Relaxed structures from a DFT study of a vacancy of Ca next to interstitial F in CaF2 (Fm-3m)

They can include metastable forms and reference structures, such as a clean host or a free molecule. Learned potentials proposed many of the starting structures, and made any amorphous part.

A periodic cell (Ca39F81, net moment 1 μB), relaxed in HSE06:
120
Lattice="-5.4676 8.2014 8.2014 -8.2014 8.2014 -5.4676 -8.2014 -5.4676 8.2014" pbc="T T T"
F -7.872 7.877 -5.214
F -7.086 7.085 -4.408
F -6.83 6.831 -1.614
F -9.562 9.546 -1.528
F -6.873 4.091 -1.357
F -4.152 4.155 -1.39
F -9.57 6.813 -1.254
F -1.288 1.29 -0.742
Ca -8.192 2.717 0.019
Ca -2.844 2.848 0.019
Ca -10.965 5.444 0.042
Ca -5.495 5.505 -0.04
Ca -8.223 8.202 -0.01
Ca -10.928 10.899 -0.046
F -1.398 1.402 1.199
F -6.847 6.846 1.239
F -9.561 9.549 1.303
F -6.812 1.377 1.373
F -4.094 1.399 1.369
F -12.256 4.063 1.399
F -9.548 4.089 1.374
F -6.831 4.112 1.361
F -4.146 4.151 1.364
F -12.319 6.805 1.373
F -9.577 6.827 1.413
F -12.292 9.512 1.361
F -12.273 12.172 1.369
Ca -2.77 -0.075 2.717
Ca -8.199 0.003 2.744
Ca -10.916 2.737 2.733
Ca -5.477 2.745 2.749
Ca -13.692 5.436 2.741
Ca -8.194 5.46 2.722
Ca -10.944 8.189 2.724
Ca -13.678 10.921 2.718
F -6.846 6.861 3.983
F -6.811 -1.355 4.109
F -4.097 -1.385 4.104
F -12.519 1.343 4.118
F -4.111 1.345 4.093
F -9.641 1.366 4.111
F -6.862 1.374 4.105
F -12.196 4.09 4.121
F -9.52 4.099 4.103
F -6.815 4.108 4.102
F -4.081 4.087 4.092
F -9.576 6.818 4.114
F -15.053 6.891 4.092
F -12.302 6.859 4.108
F -15.044 9.549 4.102
F -9.584 9.545 4.064
F -12.302 9.645 4.099
F -15.013 12.201 4.117
F -12.274 12.519 4.113
F -14.825 4.272 4.34
F -15.213 14.827 4.315
Ca -10.939 10.962 5.445
Ca -8.104 -2.697 5.484
Ca -10.954 0.007 5.454
Ca -5.465 -0.001 5.478
Ca -8.193 2.746 5.478
Ca -16.339 5.5 5.458
Ca -10.92 5.484 5.475
Ca -5.459 5.482 5.478
Ca -8.238 8.109 5.471
Ca -13.661 8.211 5.458
Ca -16.421 10.91 5.475
Ca -13.806 13.583 5.542
Ca -13.583 2.866 5.55
F -6.695 -3.962 6.691
F -6.972 6.696 6.661
F -9.614 -1.431 6.811
F -9.569 1.343 6.831
F -12.28 1.412 6.841
F -6.834 1.373 6.833
F -9.555 4.099 6.835
F -6.811 4.058 6.849
F -17.749 6.82 6.828
F -15.018 6.832 6.832
F -12.321 6.859 6.847
F -17.762 9.55 6.844
F -15.012 9.557 6.837
F -12.264 9.585 6.825
F -9.497 9.618 6.796
F -17.791 12.291 6.844
F -6.852 -1.3 6.851
F -12.269 4.154 6.866
F -9.631 6.855 6.853
F -15.083 12.262 6.873
F -15.024 4.098 6.989
Ca -8.209 0.004 8.204
Ca -10.907 2.747 8.217
Ca -13.659 5.495 8.246
Ca -8.165 5.486 8.194
Ca -16.372 8.193 8.19
Ca -10.941 8.216 8.203
Ca -19.158 10.93 8.224
F -20.264 9.324 9.369
F -12.31 1.38 9.538
F -12.291 4.107 9.547
F -17.722 6.771 9.534
F -9.597 -1.365 9.573
F -9.579 1.366 9.573
F -9.549 4.103 9.576
F -15.034 6.83 9.581
F -12.321 6.852 9.587
F -9.641 6.853 9.555
F -17.643 9.535 9.591
F -14.979 9.559 9.575
F -15.031 4.097 9.706
Ca -19.046 8.106 10.791
Ca -13.648 2.724 10.928
Ca -10.93 5.458 10.93
Ca -10.942 0.012 10.952
Ca -16.377 5.441 10.977
F -12.315 1.378 12.234
F -12.333 4.111 12.231
F -17.738 6.808 12.28
F -15.011 6.845 12.299
F -15.058 4.122 12.593

A periodic cell (Ca39F81, charge -1), relaxed in HSE06:
120
Lattice="-5.4676 8.2014 8.2014 -8.2014 8.2014 -5.4676 -8.2014 -5.4676 8.2014" pbc="T T T"
F -7.977 7.966 -5.257
F -7.184 7.172 -4.462
F -6.81 6.814 -1.642
F -6.871 4.084 -1.353
F -4.123 4.127 -1.4
F -9.563 9.531 -1.31
F -9.547 6.8 -1.247
Ca -2.695 2.693 0.006
Ca -10.96 5.458 0.037
Ca -5.455 5.464 -0.044
Ca -8.215 8.204 0.007
Ca -10.937 10.891 -0.026
F -6.831 6.824 1.233
F -4.108 4.105 1.343
F -6.853 1.369 1.379
F -4.162 1.364 1.363
F -12.242 4.067 1.388
F -9.541 4.093 1.376
F -6.821 4.105 1.359
F -12.306 6.81 1.381
F -9.57 6.828 1.42
F -12.297 9.507 1.37
F -9.565 9.549 1.393
F -12.282 12.178 1.377
F -1.511 1.499 1.524
Ca -2.73 -0.004 2.707
Ca -10.921 2.74 2.728
Ca -5.463 2.732 2.726
Ca -13.698 5.447 2.731
Ca -8.181 5.47 2.731
Ca -13.681 10.921 2.72
Ca -8.212 -0.014 2.753
Ca -10.928 8.198 2.753
F -6.816 6.836 3.99
F -6.832 -1.371 4.104
F -4.093 -1.378 4.113
F -12.544 1.362 4.098
F -9.654 1.364 4.106
F -6.872 1.363 4.103
F -4.124 1.355 4.101
F -12.182 4.104 4.115
F -9.515 4.103 4.098
F -6.815 4.093 4.096
F -4.09 4.085 4.091
F -9.55 6.839 4.118
F -15.046 6.888 4.086
F -12.294 6.87 4.111
F -15.041 9.555 4.101
F -9.576 9.574 4.115
F -12.302 9.655 4.103
F -15.017 12.2 4.117
F -12.286 12.547 4.111
F -14.817 4.275 4.311
F -15.224 14.821 4.323
Ca -16.41 5.443 5.432
Ca -10.951 -0.004 5.47
Ca -5.477 -0.022 5.472
Ca -8.19 2.749 5.474
Ca -13.586 2.873 5.533
Ca -10.897 5.509 5.471
Ca -5.464 5.485 5.466
Ca -13.684 8.199 5.457
Ca -8.156 8.209 5.509
Ca -16.429 10.915 5.47
Ca -10.932 10.956 5.472
Ca -13.807 13.589 5.543
F -6.673 -3.97 6.692
F -6.967 6.675 6.669
F -9.587 -1.305 6.832
F -6.851 -1.319 6.842
F -12.275 1.41 6.827
F -9.564 1.401 6.823
F -6.828 1.37 6.828
F -6.814 4.048 6.847
F -9.553 4.122 6.83
F -17.772 6.815 6.819
F -15.037 6.824 6.83
F -12.328 6.851 6.836
F -17.772 9.547 6.832
F -15.044 9.555 6.834
F -12.333 9.578 6.825
F -9.632 9.593 6.841
F -17.78 12.296 6.84
F -15.022 4.077 6.934
F -12.263 4.155 6.854
F -9.619 6.867 6.854
F -15.081 12.257 6.873
Ca -8.208 0.009 8.193
Ca -10.905 2.757 8.207
Ca -13.675 5.488 8.217
Ca -8.177 5.505 8.195
Ca -16.39 8.184 8.174
Ca -10.957 8.214 8.202
Ca -19.164 10.932 8.208
Ca -13.67 10.913 8.223
F -20.279 9.335 9.367
F -12.301 1.366 9.515
F -12.292 4.109 9.537
F -17.738 6.782 9.52
F -9.562 -1.309 9.553
F -9.577 1.393 9.565
F -15.033 4.097 9.582
F -9.555 4.112 9.574
F -15.046 6.831 9.576
F -12.342 6.841 9.58
F -9.649 6.851 9.562
F -17.655 9.539 9.579
F -15.002 9.555 9.573
Ca -19.058 8.118 10.79
Ca -10.942 -0.011 10.921
Ca -13.655 2.732 10.902
Ca -10.936 5.471 10.938
Ca -16.379 5.435 10.951
F -12.309 1.37 12.213
F -12.311 4.088 12.233
F -15.025 4.084 12.264
F -17.754 6.823 12.264
F -15.039 6.834 12.308
Ca -13.665 5.421 13.712
F -15.147 4.214 14.935

A periodic cell (Ca39F81, charge -2, net moment 1 μB), relaxed in HSE06:
120
Lattice="-5.4676 8.2014 8.2014 -8.2014 8.2014 -5.4676 -8.2014 -5.4676 8.2014" pbc="T T T"
F -6.662 6.66 -3.993
F -6.827 4.096 -1.36
F -4.095 4.097 -1.372
F -9.556 6.848 -1.303
F -6.84 6.843 -1.333
F -9.57 9.576 -1.288
Ca -2.696 2.702 0.004
Ca -10.922 5.476 -0.003
Ca -5.458 5.471 -0.022
Ca -8.211 8.206 0.006
Ca -10.952 10.949 0.021
F -6.835 6.834 1.346
F -6.849 1.367 1.367
F -4.163 1.36 1.36
F -12.213 4.105 1.354
F -9.519 4.108 1.362
F -6.816 4.101 1.364
F -4.098 4.112 1.359
F -12.296 6.816 1.366
F -9.566 6.828 1.399
F -12.3 9.509 1.376
F -9.579 9.553 1.411
F -12.378 12.169 1.45
F -1.516 1.519 1.518
Ca -2.696 0.005 2.701
Ca -5.456 2.718 2.717
Ca -10.883 2.75 2.749
Ca -13.703 5.41 2.724
Ca -8.182 5.478 2.735
Ca -10.938 8.176 2.753
Ca -13.682 10.89 2.756
F -6.843 6.835 4.031
F -6.827 -1.359 4.096
F -4.095 -1.371 4.097
F -12.213 1.355 4.104
F -9.519 1.362 4.107
F -6.816 1.365 4.1
F -4.098 1.36 4.111
F -12.227 4.083 4.082
F -9.522 4.108 4.107
F -6.829 4.093 4.092
F -4.135 4.062 4.062
F -12.313 6.81 4.107
F -9.573 6.825 4.111
F -15.051 6.882 4.091
F -12.307 9.515 4.117
F -15.05 9.558 4.118
F -9.568 9.559 4.122
F -15.021 12.248 4.085
F -12.294 12.212 4.121
F -14.893 4.237 4.236
F -15.178 14.895 4.246
Ca -13.703 2.724 5.41
Ca -16.412 5.432 5.431
Ca -16.395 10.961 5.448
Ca -13.657 13.708 5.418
Ca -10.922 -0.002 5.475
Ca -5.458 -0.021 5.47
Ca -8.182 2.736 5.477
Ca -10.936 5.467 5.466
Ca -5.48 5.451 5.45
Ca -13.696 8.179 5.468
Ca -8.156 8.194 5.513
Ca -10.934 10.918 5.482
F -6.662 -3.992 6.659
F -6.95 6.671 6.67
F -9.556 -1.303 6.847
F -6.84 -1.333 6.842
F -6.835 1.347 6.833
F -12.296 1.367 6.815
F -9.566 1.4 6.827
F -6.843 4.032 6.834
F -12.313 4.108 6.81
F -9.573 4.112 6.824
F -17.788 6.848 6.847
F -15.063 6.843 6.842
F -12.337 6.832 6.832
F -9.627 6.844 6.843
F -17.731 9.612 6.786
F -15.043 9.573 6.842
F -12.338 9.563 6.833
F -17.76 12.321 6.82
F -15.03 12.307 6.828
F -15.051 4.092 6.881
F -9.635 9.557 6.854
Ca -8.211 0.007 8.205
Ca -10.938 2.754 8.176
Ca -13.696 5.468 8.179
Ca -8.156 5.513 8.194
Ca -16.439 8.218 8.217
Ca -10.956 8.2 8.199
Ca -13.666 10.942 8.191
Ca -19.11 10.957 8.174
F -19.421 8.487 8.486
F -12.3 1.377 9.508
F -12.307 4.117 9.514
F -9.57 -1.287 9.576
F -9.579 1.412 9.552
F -15.05 4.119 9.557
F -9.568 4.123 9.558
F -17.731 6.787 9.611
F -15.043 6.842 9.572
F -12.338 6.834 9.563
F -9.635 6.855 9.557
F -20.514 9.588 9.587
F -17.636 9.645 9.644
F -14.988 9.566 9.565
Ca -10.952 0.021 10.948
Ca -13.682 2.757 10.889
Ca -10.934 5.482 10.917
Ca -13.666 8.192 10.941
Ca -16.395 5.449 10.96
Ca -19.11 8.175 10.956
F -12.378 1.451 12.168
F -15.021 4.086 12.248
F -12.294 4.121 12.212
F -17.76 6.82 12.32
F -15.03 6.829 12.306
Ca -13.657 5.419 13.708
F -15.178 4.247 14.895

A periodic cell (Ca39F81, net moment 1 μB), relaxed in DD-r2SCAN (45.6% exact exchange):
120
Lattice="-5.4035 8.1053 8.1053 -8.1053 8.1053 -5.4035 -8.1053 -5.4035 8.1053" pbc="T T T"
F -7.762 7.766 -5.115
F -6.989 6.987 -4.333
F -6.75 6.748 -1.566
F -4.098 4.099 -1.365
F -9.448 9.435 -1.443
F -6.787 4.041 -1.346
F -9.456 6.734 -1.256
F -1.227 1.223 -0.651
Ca -2.809 2.811 0.048
Ca -10.837 5.386 0.03
Ca -5.432 5.44 -0.035
Ca -8.126 8.108 -0.005
Ca -10.798 10.774 -0.039
F -4.071 1.385 1.348
F -1.408 1.409 1.251
F -6.756 4.061 1.338
F -6.765 6.765 1.25
F -12.149 9.414 1.341
F -9.45 9.44 1.323
F -6.746 1.359 1.354
F -12.125 4.022 1.376
F -9.444 4.04 1.354
F -4.103 4.106 1.359
F -12.175 6.733 1.352
F -9.465 6.747 1.381
F -12.133 12.044 1.351
Ca -8.103 0.008 2.703
Ca -2.713 -0.046 2.672
Ca -10.796 2.699 2.699
Ca -5.419 2.715 2.718
Ca -13.537 5.372 2.704
Ca -8.103 5.392 2.684
Ca -10.822 8.092 2.69
Ca -13.515 10.796 2.689
F -6.772 6.773 3.949
F -4.044 -1.36 4.048
F -6.725 -1.329 4.043
F -4.058 1.339 4.036
F -4.042 4.046 4.049
F -9.474 6.729 4.047
F -14.881 6.8 4.038
F -14.866 9.438 4.05
F -9.469 9.428 4.033
F -12.155 9.517 4.049
F -12.351 1.324 4.067
F -9.517 1.345 4.059
F -6.777 1.36 4.055
F -12.068 4.038 4.067
F -9.423 4.046 4.051
F -6.747 4.06 4.052
F -12.164 6.768 4.054
F -14.843 12.065 4.065
F -12.132 12.347 4.063
F -15.013 14.664 4.247
F -14.666 4.204 4.268
Ca -7.998 -2.65 5.392
Ca -10.825 -0.001 5.392
Ca -5.394 0.006 5.403
Ca -8.101 2.71 5.411
Ca -16.174 5.413 5.381
Ca -10.8 5.41 5.406
Ca -5.399 5.421 5.416
Ca -8.155 8.002 5.385
Ca -13.506 8.106 5.391
Ca -16.228 10.784 5.409
Ca -10.806 10.828 5.385
Ca -13.433 2.823 5.479
Ca -13.637 13.428 5.472
F -6.648 -3.925 6.618
F -6.882 6.645 6.597
F -9.495 -1.45 6.731
F -9.461 1.315 6.748
F -17.55 6.742 6.741
F -14.849 6.746 6.747
F -12.115 9.469 6.741
F -9.355 9.497 6.723
F -6.765 -1.284 6.757
F -12.139 1.388 6.758
F -6.756 1.358 6.751
F -9.446 4.046 6.752
F -6.735 4.018 6.764
F -12.127 4.099 6.786
F -12.177 6.774 6.76
F -9.52 6.766 6.759
F -17.557 9.442 6.763
F -14.837 9.443 6.751
F -14.904 12.117 6.79
F -17.579 12.15 6.758
F -14.849 4.046 6.884
Ca -8.112 0.002 8.105
Ca -10.782 2.714 8.118
Ca -13.503 5.427 8.139
Ca -8.071 5.424 8.096
Ca -16.184 8.093 8.088
Ca -10.811 8.118 8.104
Ca -18.935 10.804 8.126
Ca -13.504 10.79 8.118
F -20.045 9.233 9.28
F -12.167 1.365 9.429
F -12.15 4.058 9.437
F -17.513 6.693 9.42
F -9.511 6.776 9.434
F -9.488 -1.328 9.455
F -9.465 1.355 9.458
F -9.438 4.058 9.458
F -14.858 6.749 9.47
F -12.17 6.771 9.464
F -17.453 9.426 9.469
F -14.82 9.446 9.457
F -14.857 4.049 9.568
Ca -18.829 8.016 10.67
Ca -10.817 0.018 10.825
Ca -13.494 2.697 10.803
Ca -16.188 5.376 10.843
Ca -10.793 5.402 10.791
F -12.174 1.368 12.1
F -12.178 4.072 12.087
F -17.533 6.727 12.137
F -14.834 6.761 12.155
F -14.873 4.066 12.426

A periodic cell (Ca39F81, charge -1), relaxed in DD-r2SCAN (45.6% exact exchange):
120
Lattice="-5.4035 8.1053 8.1053 -8.1053 8.1053 -5.4035 -8.1053 -5.4035 8.1053" pbc="T T T"
F -7.866 7.859 -5.175
F -7.087 7.081 -4.396
F -6.735 6.739 -1.59
F -4.071 4.075 -1.379
F -6.788 4.041 -1.341
F -9.447 9.424 -1.298
F -9.442 6.725 -1.245
Ca -8.108 2.683 0.021
Ca -2.666 2.665 0.004
Ca -10.83 5.396 0.035
Ca -5.392 5.401 -0.039
Ca -8.113 8.105 0.005
Ca -10.807 10.767 -0.024
F -6.748 6.744 1.241
F -4.111 1.349 1.348
F -6.742 4.057 1.341
F -4.06 4.058 1.33
F -6.775 1.353 1.364
F -12.102 4.025 1.373
F -9.431 4.047 1.362
F -12.159 6.74 1.366
F -9.455 6.749 1.394
F -12.154 9.408 1.356
F -9.453 9.439 1.374
F -12.138 12.048 1.358
F -1.486 1.474 1.499
Ca -8.114 -0.012 2.722
Ca -2.695 -0.003 2.678
Ca -10.795 2.706 2.7
Ca -5.399 2.701 2.696
Ca -13.534 5.386 2.701
Ca -8.086 5.407 2.7
Ca -10.799 8.103 2.72
Ca -13.516 10.797 2.692
F -6.74 4.046 4.047
F -4.044 4.039 4.046
F -14.868 6.806 4.042
F -6.737 6.757 3.959
F -6.755 -1.353 4.057
F -4.048 -1.36 4.065
F -12.371 1.345 4.053
F -6.782 1.349 4.056
F -4.07 1.339 4.053
F -9.524 1.35 4.059
F -12.05 4.056 4.068
F -9.413 4.056 4.051
F -12.15 6.782 4.063
F -9.437 6.761 4.064
F -14.863 9.448 4.055
F -12.156 9.527 4.056
F -9.462 9.464 4.066
F -14.846 12.066 4.069
F -12.145 12.374 4.062
F -14.655 4.214 4.25
F -15.028 14.659 4.261
Ca -8.101 -2.745 5.445
Ca -10.822 -0.002 5.406
Ca -5.411 -0.018 5.408
Ca -8.094 2.716 5.409
Ca -16.217 5.38 5.371
Ca -10.771 5.442 5.407
Ca -5.4 5.421 5.405
Ca -13.52 8.104 5.394
Ca -8.06 8.112 5.443
Ca -16.235 10.789 5.409
Ca -10.805 10.826 5.407
Ca -13.433 2.834 5.465
Ca -13.639 13.436 5.473
F -6.602 -3.93 6.624
F -6.877 6.605 6.605
F -12.138 1.392 6.748
F -9.456 1.382 6.744
F -6.749 1.355 6.75
F -17.564 6.738 6.742
F -12.186 9.468 6.747
F -9.472 -1.291 6.753
F -6.766 -1.304 6.762
F -14.845 4.036 6.844
F -6.735 4.003 6.766
F -12.119 4.106 6.776
F -9.441 4.071 6.751
F -14.859 6.746 6.751
F -12.18 6.771 6.756
F -9.503 6.783 6.772
F -17.563 9.437 6.754
F -14.865 9.446 6.755
F -9.517 9.477 6.759
F -14.902 12.117 6.794
F -17.569 12.153 6.761
Ca -8.111 0.01 8.098
Ca -10.78 2.725 8.112
Ca -13.512 5.424 8.121
Ca -8.081 5.439 8.101
Ca -16.197 8.09 8.081
Ca -10.826 8.117 8.107
Ca -18.938 10.805 8.115
F -20.054 9.24 9.276
F -9.451 -1.296 9.444
F -12.155 1.35 9.409
F -12.149 4.061 9.43
F -17.528 6.705 9.412
F -9.464 1.374 9.454
F -14.857 4.049 9.464
F -9.445 4.063 9.463
F -14.866 6.753 9.465
F -12.19 6.762 9.468
F -9.526 6.768 9.451
F -17.459 9.432 9.465
F -14.834 9.444 9.463
Ca -18.84 8.029 10.673
Ca -10.813 -0.009 10.795
Ca -13.497 2.7 10.778
Ca -16.189 5.374 10.821
Ca -10.808 5.408 10.812
F -12.163 1.353 12.079
F -14.847 4.039 12.118
F -12.164 4.042 12.095
F -17.551 6.747 12.124
F -14.866 6.755 12.165
F -14.967 4.164 14.761

A periodic cell (Ca39F81, charge -2, net moment 1 μB), relaxed in DD-r2SCAN (45.6% exact exchange):
120
Lattice="-5.4035 8.1053 8.1053 -8.1053 8.1053 -5.4035 -8.1053 -5.4035 8.1053" pbc="T T T"
F -6.589 6.589 -3.949
F -4.048 4.05 -1.351
F -6.748 4.05 -1.344
F -9.445 6.766 -1.289
F -6.759 6.763 -1.315
F -9.461 9.465 -1.272
Ca -8.105 2.709 -0.008
Ca -2.669 2.674 0.007
Ca -10.795 5.413 -0.001
Ca -5.396 5.407 -0.018
Ca -8.116 8.111 0.01
Ca -10.824 10.824 0.023
F -4.116 1.344 1.346
F -12.073 4.059 1.343
F -9.412 4.061 1.349
F -6.741 4.053 1.348
F -4.054 4.064 1.346
F -6.756 6.754 1.334
F -6.774 1.351 1.352
F -12.153 6.74 1.354
F -9.455 6.75 1.383
F -12.157 9.406 1.364
F -9.468 9.443 1.395
F -12.23 12.04 1.432
F -1.5 1.502 1.503
Ca -8.105 -0.01 2.71
Ca -2.669 0.006 2.675
Ca -10.759 2.72 2.721
Ca -5.397 2.686 2.688
Ca -13.542 5.352 2.696
Ca -8.089 5.413 2.706
Ca -10.81 8.084 2.723
Ca -13.522 10.765 2.726
F -12.088 4.04 4.041
F -6.753 4.042 4.044
F -4.089 4.013 4.014
F -14.874 6.802 4.047
F -6.761 6.755 3.987
F -14.846 12.108 4.04
F -4.048 -1.353 4.052
F -6.748 -1.345 4.051
F -12.073 1.342 4.06
F -9.412 1.348 4.063
F -6.741 1.347 4.054
F -4.054 1.345 4.065
F -9.415 4.061 4.062
F -12.169 6.735 4.061
F -9.459 6.746 4.065
F -14.874 9.448 4.072
F -12.163 9.409 4.072
F -9.457 9.446 4.074
F -12.15 12.074 4.072
F -14.723 4.189 4.19
F -15 14.724 4.197
Ca -10.795 -0.002 5.414
Ca -5.396 -0.019 5.408
Ca -13.542 2.695 5.353
Ca -8.089 2.704 5.414
Ca -16.222 5.373 5.375
Ca -10.808 5.404 5.405
Ca -5.412 5.387 5.388
Ca -13.536 8.086 5.407
Ca -8.063 8.098 5.448
Ca -16.203 10.834 5.387
Ca -10.806 10.791 5.419
Ca -13.497 13.547 5.359
F -6.589 -3.95 6.59
F -6.862 6.596 6.597
F -12.153 1.353 6.742
F -12.169 4.06 6.736
F -9.459 4.063 6.748
F -17.521 9.501 6.708
F -17.55 12.179 6.741
F -9.445 -1.29 6.768
F -6.759 -1.316 6.764
F -6.756 1.333 6.755
F -9.455 1.381 6.751
F -14.874 4.046 6.804
F -6.761 3.986 6.756
F -17.579 6.767 6.768
F -14.888 6.765 6.766
F -12.19 6.753 6.754
F -9.512 6.763 6.764
F -9.52 9.446 6.773
F -14.867 9.462 6.764
F -12.192 9.452 6.756
F -14.853 12.164 6.751
Ca -8.116 0.008 8.112
Ca -10.81 2.722 8.085
Ca -13.536 5.406 8.087
Ca -8.063 5.447 8.1
Ca -16.249 8.123 8.124
Ca -10.828 8.104 8.105
Ca -18.887 10.826 8.082
F -19.153 8.348 8.35
F -12.157 1.362 9.408
F -9.468 1.394 9.444
F -14.874 4.07 9.449
F -12.163 4.07 9.41
F -9.457 4.073 9.447
F -9.52 6.772 9.447
F -20.228 9.43 9.431
F -9.461 -1.273 9.467
F -17.521 6.707 9.503
F -14.867 6.762 9.464
F -12.192 6.754 9.453
F -17.443 9.531 9.532
F -14.821 9.456 9.457
Ca -10.824 0.022 10.826
Ca -13.522 2.725 10.766
Ca -16.203 5.386 10.835
Ca -10.806 5.418 10.793
Ca -18.887 8.081 10.827
F -12.23 1.43 12.041
F -14.846 4.039 12.11
F -12.15 4.071 12.075
F -17.55 6.74 12.181
F -14.853 6.749 12.166
Ca -13.497 5.358 13.548
F -15 4.196 14.726

A periodic cell (Ca39F81, net moment 1 μB), relaxed in r2SCAN:
120
Lattice="-5.4383 8.1575 8.1575 -8.1575 8.1575 -5.4383 -8.1575 -5.4383 8.1575" pbc="T T T"
F -7.853 7.857 -5.197
F -7.043 7.042 -4.376
F -6.798 6.798 -1.59
F -9.514 9.498 -1.523
F -6.833 4.072 -1.355
F -4.125 4.127 -1.382
F -9.525 6.782 -1.257
F -1.263 1.26 -0.781
Ca -8.149 2.705 0.017
Ca -2.818 2.819 0.018
Ca -10.906 5.416 0.039
Ca -5.464 5.472 -0.038
Ca -8.175 8.157 -0.011
Ca -10.872 10.843 -0.046
F -1.387 1.386 1.22
F -6.809 6.808 1.249
F -9.51 9.5 1.3
F -6.779 1.367 1.367
F -4.07 1.386 1.361
F -12.194 4.046 1.389
F -9.499 4.067 1.366
F -6.793 4.089 1.35
F -4.121 4.123 1.355
F -12.249 6.775 1.366
F -9.522 6.791 1.399
F -12.226 9.469 1.353
F -12.213 12.116 1.355
Ca -2.758 -0.076 2.701
Ca -8.157 0 2.732
Ca -10.861 2.72 2.719
Ca -5.448 2.727 2.733
Ca -13.616 5.408 2.726
Ca -8.15 5.431 2.709
Ca -10.883 8.147 2.712
Ca -13.603 10.865 2.704
F -6.807 6.816 3.979
F -6.781 -1.354 4.09
F -4.08 -1.38 4.083
F -12.445 1.338 4.093
F -4.089 1.336 4.07
F -9.583 1.356 4.088
F -6.822 1.362 4.084
F -12.139 4.07 4.096
F -9.477 4.077 4.08
F -6.784 4.08 4.077
F -4.062 4.064 4.068
F -12.233 6.819 4.086
F -9.519 6.784 4.091
F -14.967 6.856 4.071
F -14.962 9.502 4.079
F -9.527 9.496 4.052
F -12.233 9.587 4.076
F -14.939 12.143 4.09
F -12.214 12.443 4.087
F -14.76 4.244 4.299
F -15.126 14.76 4.278
Ca -10.898 0.005 5.425
Ca -5.437 -0.003 5.448
Ca -8.152 2.728 5.447
Ca -16.25 5.472 5.427
Ca -10.862 5.453 5.445
Ca -5.432 5.451 5.448
Ca -13.586 8.168 5.429
Ca -16.334 10.852 5.446
Ca -10.879 10.903 5.416
Ca -8.068 -2.695 5.466
Ca -13.521 2.848 5.51
Ca -8.183 8.069 5.454
Ca -13.73 13.52 5.502
F -6.919 6.667 6.647
F -6.669 -3.958 6.672
F -9.559 -1.423 6.779
F -6.811 -1.302 6.817
F -9.522 1.334 6.793
F -12.22 1.401 6.801
F -6.8 1.362 6.797
F -6.78 4.036 6.807
F -12.209 4.129 6.83
F -9.508 4.075 6.798
F -17.655 6.785 6.791
F -14.934 6.798 6.797
F -12.251 6.82 6.811
F -9.573 6.814 6.817
F -17.669 9.497 6.807
F -14.933 9.509 6.799
F -12.2 9.535 6.788
F -9.449 9.561 6.765
F -17.692 12.225 6.806
F -15 12.2 6.834
F -14.95 4.082 6.934
Ca -16.286 8.15 8.146
Ca -8.165 0.004 8.159
Ca -10.854 2.73 8.171
Ca -13.588 5.464 8.2
Ca -8.126 5.453 8.151
Ca -10.883 8.17 8.159
Ca -19.055 10.869 8.179
F -20.171 9.286 9.326
F -9.541 -1.365 9.521
F -12.246 1.369 9.488
F -9.528 1.354 9.52
F -12.23 4.081 9.501
F -9.503 4.078 9.524
F -17.631 6.737 9.481
F -14.957 6.792 9.534
F -12.255 6.814 9.536
F -9.59 6.809 9.503
F -17.559 9.49 9.534
F -14.907 9.507 9.524
F -14.955 4.073 9.632
Ca -18.955 8.072 10.734
Ca -10.884 0.009 10.891
Ca -13.581 2.711 10.874
Ca -16.292 5.412 10.914
Ca -10.875 5.426 10.873
F -12.248 1.368 12.17
F -12.263 4.085 12.177
F -17.649 6.775 12.213
F -14.936 6.801 12.24
F -14.97 4.09 12.495
